First-principles data

TiS3 (P21/m, No. 11) by HSE06 → enthalpy of formation -1.1 eV atom⁻¹
α-ThSi2-type LaSi2 by r²SCAN0 → enthalpy of formation -0.7 eV atom⁻¹; vs experiment: formation enthalpy = -44.4 kcal/mol, or -0.642 eV/atom (298 K)